Calculated properties

crystal & case & method & result \\
\hline
tetragonal (P42/nmc) Hf0.5Zr0.5O2 & clamped to the polar phase's (001) plane at -2% biaxial strain, in its own lowest orientation, one quasi-random Hf16Zr16O64 cell & r²SCAN+rVV10 & Born effective charge Z* of Hf (average) 5.32 e; Born effective charge Z* of Zr (average) 5.40 e; Born effective charge Z* of O (average) -2.68 e \\
HfO$_2$ (monoclinic, P21/c) & epitaxially strained to the (011) plane of the polar phase at +2% biaxial strain, in its own lowest-energy orientation & r²SCAN+rVV10 & Born effective charge Z* of Hf (average) 5.17 e; Born effective charge Z* of O (average) -2.58 e \\